First-principles data

hybrid DFT (HSE06) predicts that Mo2 S2 Se1 Te5 W2 in Pm (remark: doubtful: it includes the strain energy of another functional's geometry) has an energy relative to the composition-weighted average of WMoSSe3 and WMoSTe3 in their Pmn21 forms of -4.863 meV per atom.